DFT results

chromium monocarbide (CrC) in Cmcm / SCAN+rVV10 / formation energy per atom 0.5 eV per atom
zircon-type scandium orthoarsenate / HSE06 / formation energy per atom -2.4 eV per atom
ZrTa7 in P4/mmm / HSE06 / formation energy per atom 0.1 eV per atom
LuScSe2 in R-3m / HSE06 (remark: doubtful: it includes the strain energy of another functional's geometry) / formation energy per atom -1.7 eV per atom
Cd2GaPN4 in Pmn21 / r2SCAN / formation energy per atom -0.3 eV per atom
HfInSn in Cmcm / SevenNet-0 (machine-learned potential) / formation energy per atom -0.2 eV per atom
CsHBrI in Pm / r2SCAN / formation energy per atom -1.1 eV per atom
TiCu2Al3 in P4/mmm / PBEsol / formation energy per atom -0.3 eV per atom
TiNb2GaC3 in R3m / PBEsol / formation energy per atom -0.1 eV per atom
CaAuZn2Sn in I4mm / MACE-MPA-0 (machine-learned potential) / formation energy per atom -0.4 eV per atom
CaRhSi in P4/nmm / SevenNet-0 (machine-learned potential) / formation energy per atom -0.9 eV per atom
BaMgSi in P4/nmm / AM05 / formation energy per atom -0.4 eV per atom
Ga4N2PAs in Pmm2 / LDA / formation energy per atom -0.3 eV per atom
YLu3C2F4 in Cm / PET-MAD-S 1.6 (machine-learned potential) / formation energy per atom -2.7 eV per atom
ordered Cs0.5Li0.5I in P4/nmm / r2SCAN / formation energy per atom -1.7 eV per atom
ordered Zr2In0.5Al0.5 in P-6m2 / MACE-MPA-0 (machine-learned potential) / formation energy per atom -0.3 eV per atom